Ba$_2$InCmTe$_5$ (Cmc2$_1$); r²SCAN+rVV10; E$_f$: -1.53 eV per atom
In$_2$Au$_4$CuLa (R$\bar{3}$m); r2SCAN meta-GGA; absorption cross section per unit volume of a small sphere in water from 400 to 700 nm: 20 μm²/μm³; absorption cross section per unit volume of a small sphere in water from 700 to 1350 nm: 3.5 μm²/μm³
RhScLa$_2$O$_6$ (P2$_1$/c); r2SCAN meta-GGA; ⟨q$_{Bader}$⟩(La): 2.14 e; ⟨q$_{Bader}$⟩(Sc): 2.04 e; ⟨q$_{Bader}$⟩(Rh): 1.35 e; ⟨q$_{Bader}$⟩(O): -1.28 e
NbBr$_2$F$_2$ (Immm); r²SCAN+rVV10; E$_{hull}$: 0.0 meV atom⁻¹; cohesive energy: 4.49 eV per atom; crystal density: 4.54 g/cc